Computed values

PBEsol on HSE06 geometries run on rutile GeO2 in P4_2/mnm, #136, Fe_Ge center, charge -1, spin 5/2, about D2h symmetry, nucleus: Ge with 6 O at 1.84 to 1.93 Å, 2.87 Å from the atom with the most spin, mean of 2 alike finished: ⁷³Ge quadrupolar coupling constant = -22.6 MHz, atomic spin population (Voronoi partitioning) = 0.005 electrons